* Pb<sub>2</sub>Ir in Fm-3m: GGA-PBEsol density of states within about 0.4 eV of the Fermi energy 0.465 states/eV per atom, frequency of the highest optical mode at Γ in the computed cell 129.3 1/cm
* WTiTa<sub>2</sub>C<sub>2</sub> in P3m1: MACE-MPA-0 (machine-learned potential) volume per atom 13.2 Å³/atom
* Ru<sub>2</sub>WMg in P4/mmm: MS-PBEl density of states within about 0.2 eV of the Fermi energy 0.353 states/eV per atom, mean magnitude of the group velocity on the Fermi surface 4.355 10⁵ m/s
* ZrHf<sub>3</sub>O in Pm-3m: r2SCAN meta-GGA (remark: without LO-TO splitting) top zone-centre optical mode 432 1/cm
* GaAlTe<sub>3</sub> in Cc, (100) in-plane biaxial strain of +2%: r2SCAN meta-GGA strain energy 4.452 meV atom⁻¹, direction-averaged in-plane stress σ<sub>ip</sub> (positive for tension) 1.033 GPa
* B<sub>2</sub>NP in P3m1: DFT-LDA volume per atom 8.5 Å³/atom
* SnHf<sub>2</sub> in Cmmm, (100) in-plane biaxial strain of +1%: r2SCAN meta-GGA computed electronic band gap 0.00 eV
* Al<sub>3</sub>PdZr<sub>3</sub>Si<sub>2</sub> in P-62m: r2SCAN meta-GGA computed electronic band gap 0.00 eV
* ZnTa<sub>4</sub>C<sub>2</sub>P in P-6m2: HSE06 hybrid DFT computed electronic band gap 0.00 eV
* SrCdCu4O6 in Pmm2, orthorhombic: r2SCAN meta-GGA volume per atom 12.5 Å³/atom
* Zn<sub>3</sub>CdSe<sub>3</sub>Te in Cm: r2SCAN meta-GGA m<sub>h</sub>* (harmonic average over directions) 0.320 m_e, frequency of the highest optical mode at Γ in the computed cell 200.2 1/cm
* Sb<sub>2</sub>O<sub>2</sub>Te in I4/mmm: HSE06 hybrid DFT volume per atom 18.4 Å³/atom
* NbCoGa2 in P4/mmm, -1% uniaxial strain along [100]: HSE12s computed electronic band gap 0.00 eV
* Mo<sub>2</sub>WTaN<sub>4</sub> in Pmm2: r2SCAN meta-GGA volume per atom 10.3 Å³/atom
* Y<sub>3</sub>PSe<sub>2</sub> in P-3m1: GGA-PBEsol density of states within about 0.2 eV of the Fermi energy 0.403 states/eV per atom, VRH shear modulus G 49.79 GPa, aggregate Young's modulus Y (VRH) 125.5 GPa, stiffness matrix element C11 152.5 GPa, stiffness matrix element C12 44.74 GPa, stiffness matrix element C13 66.76 GPa
* TaBe in Cmcm: GGA-PBEsol density of states within about 0.2 eV of the Fermi energy 0.696 states/eV per atom, mean magnitude of the group velocity on the Fermi surface 4.235 10⁵ m/s, free-carrier plasma energy averaged over all directions 5.266 eV, ρ<sub>0λ</sub> averaged over transport directions 8.512 10⁻¹⁶ Ω m²
* Rh<sub>2</sub>RuTa in P4/mmm: MACE-MPA-0 (machine-learned potential) (remark: without LO-TO splitting) top zone-centre optical mode 189 1/cm
* MnCoZn4 in P4/mmm: GGA-PBEsol lowest zone-center optical phonon frequency (negative if imaginary) 89.32 1/cm
* SnIn<sub>2</sub>CaO<sub>6</sub> in R3, 9 GPa: HSE06 hybrid DFT computed electronic band gap 3.74 eV
* Hg<sub>3</sub>CaF<sub>8</sub> in Pm-3m: PET-MAD-S 1.6 (machine-learned potential) bulk modulus B<sub>0</sub> 98 GPa
* Zn<sub>2</sub>HgMgTeSe<sub>3</sub> in Cm: r2SCAN meta-GGA m<sub>h</sub>* (harmonic average over directions) 0.284 m_e, frequency of the highest optical mode at Γ in the computed cell 298.4 1/cm, ΔH<sub>mix</sub> relative to MgHgZn<sub>2</sub>Se<sub>4</sub> (I-42m) and MgHgZn<sub>2</sub>Te<sub>4</sub> (I-42m) 10.22 meV atom⁻¹
* PdFe in I4<sub>1</sub>/amd, (001) in-plane biaxial strain of +1%, no out-of-plane cell relaxation: PBEsol+DMFT computed electronic band gap 0.00 eV
* Sc2GaN3 in Cmcm: HSE06 hybrid DFT volume per atom 10.7 Å³/atom
* Zn<sub>2</sub>MgSeTe<sub>2</sub> in P3m1, under uniaxial strain of +1.2% in the [0001] direction: PET-OMAD-S (machine-learned potential) strain energy 0.888 meV atom⁻¹, longitudinal stress in uniaxial tension (+) or compression (−) 0.870 GPa